Computed values

Task: estimate the r²SCAN result for NbPt5Cu in P4/mmm.
Answer: lightness in the CIE L*a*b* color space 82, redness (a*) -1, CIELAB b* (+ yellow, − blue) -5 and CIE 1976 a,b chroma 5

Q: What does r²SCAN give for Sc6MgS8 in Fm-3m?
A: The lightness in the CIE L*a*b* color space is 33, the redness (a*) is 46, the CIELAB b* (+ yellow, − blue) is -13 and the CIE 1976 a,b chroma is 48.

Task: estimate the r2SCAN+rVV10 result for LiRaPo2 in P4/nmm.
Answer: lightness in the CIE L*a*b* color space 44, redness (a*) 20, CIELAB b* (+ yellow, − blue) -12 and CIE 1976 a,b chroma 23

Task: estimate the r²SCAN result for In2ZnRh4Sc in P4/mmm.
Answer: lightness in the CIE L*a*b* color space 77, redness (a*) 1, CIELAB b* (+ yellow, − blue) 3 and CIE 1976 a,b chroma 3